Computed values

ZrCoGe [P4/nmm, no. 129] was studied in r2SCAN meta-GGA, where its plasma frequency equals 2.91 eV, its rms Fermi velocity equals 3.43 ×10⁵ m/s, its resistivity times mean free path equals 21.7 ×10⁻¹⁶ Ω m², its lowest plasma frequency equals 1.90 eV, its highest plasma frequency equals 3.30 eV and its resistivity times mean free path along best axis equals 17.3 ×10⁻¹⁶ Ω m².
Within HSE06 hybrid DFT, Ag2Te2S [C2/m, no. 12] is found to have a calculated band gap with spin-orbit coupling of 0.00 eV.
Within r2SCAN meta-GGA, AgPdO(PO4) [P-1, no. 2] is found to have a nearest neighbours (P–O) of 1.53 Å, a nearest neighbours (Pd–O) of 1.91 Å and a nearest neighbours (Ag–O) of 2.14 Å.
CaCO3 (calcium carbonate) [P321, no. 150] was studied in HSE06 hybrid DFT, where its calculated least direct gap equals 7.41 eV and its calculated band gap with spin-orbit coupling equals 7.04 eV.
NaYCr2O8 [I-4m2, no. 119] was studied in r2SCAN meta-GGA, where its distance to the next valence band equals 0.07 eV.
Within r2SCAN meta-GGA, Ag5ZnGa2 [Immm, no. 71] is found to have a nearest neighbours (Ag–Ga) of 2.64 Å and a nearest neighbours (Ag–Zn) of 2.68 Å.
TlLa2IO8 [C2/m, no. 12] was studied in r2SCAN meta-GGA, where its electrons per atom (filled shells, La 4f) equals 0.2, its band centre from the valence band top (filled shells, La 4f) equals -1.82 eV, its electrons per atom (filled shells, I 5p) equals 1.4, its band centre from the valence band top (filled shells, I 5p) equals -5.95 eV, its electrons per atom (filled shells, O 2p) equals 4.8 and its band centre from the valence band top (filled shells, O 2p) equals -2.15 eV.
Within r2SCAN meta-GGA, ScZr [Pnma, no. 62] is found to have a states at the Fermi level per eV per atom of its element (Sc 3d) of 0.84 and a states at the Fermi level per eV per atom of its element (Zr 4d) of 1.01.
ordered Zr0.5Ti1.5Fe [P4/mmm, no. 123] was studied in r2SCAN meta-GGA, where its states at the Fermi level per eV per atom of its element (Zr 4d) equals 1.29, its states at the Fermi level per eV per atom of its element (Ti 3d) equals 0.81 and its states at the Fermi level per eV per atom of its element (Fe 3d) equals 0.47.
Ca2MnVO6 [P21/m] was studied in r2SCAN+U, where its bulk over shear modulus equals 1.86, its longitudinal sound speed equals 8.10 km/s, its transverse sound speed equals 4.54 km/s, its mean sound speed equals 5.05 km/s, its Debye temperature equals 678 K and its minimum lattice thermal conductivity equals 1.9 W/(m K).
beta-lithium metatitanate was studied in r2SCAN shifted to the HSE06 gap, where its refractive index at long wavelengths equals 2.06, its electronic permittivity equals 4.23, its refractive index at 589 nm equals 2.11, its birefringence at long wavelengths equals 0.117, its birefringence at 589 nm equals 0.132 and its Abbe number equals 27.
TaPt8Al2 [C2/m, no. 12] was studied in r2SCAN meta-GGA, where its states at Fermi level with spin-orbit coupling equals 0.59 per eV per atom and its cohesive energy with spin-orbit coupling equals 5.78 eV/atom.
Within r2SCAN meta-GGA, CaLaGaAl [F-43m, no. 216] is found to have a nearest neighbours (Ca–Al) of 3.24 Å, a nearest neighbours (Ca–Ga) of 3.24 Å and a nearest neighbours (La–Ga) of 3.24 Å.
Within r2SCAN meta-GGA, Fr2RbHg2F7 [I4/mmm] is found to have a volume of 21.1 Å³ per atom.
MnRhPtGa [Pmmm] was studied in r2SCAN meta-GGA, where its largest spin moment within a sphere equals 4.00 μB.
MnVSb2O8 [Cmmm, no. 65] was studied in r2SCAN+U, where its electrons per atom (filled shells, Sb 5p) equals 1.0, its band centre from the valence band top (filled shells, Sb 5p) equals -6.41 eV, its electrons per atom (filled shells, O 2p) equals 5.1 and its band centre from the valence band top (filled shells, O 2p) equals -4.25 eV.